transition-state theory on rev-vdW-DF2 run on single Rh atom adsorbed on the bare (001) surface of W2N in the tetragonal β-Mo2N structure (remark: the same calculation in r2SCAN+rVV10 missed its lab check on barriers; the surface is metastable, as it has a lower form) finished: rate per path of hopping in the second easiest direction (25 °C) = 6e-10 s⁻¹, rate per path of hopping in the second easiest direction (100 °C) = 1.1e-05 s⁻¹, rate per path of hopping in the second easiest direction (250 °C) = 0.82 s⁻¹, rate per path of hopping in the second easiest direction (400 °C) = 410 s⁻¹
RPBE on r2SCAN+rVV10 geometries run on one Cu atom on free-standing monolayer h-BN with a single N vacancy (remark: not checked against measurements; leaving the opening costs more) finished: barrier to pass through the sheet from where it lands (from above) = 2.65 eV, barrier to pass through the sheet from where it lands (from below) = 2.65 eV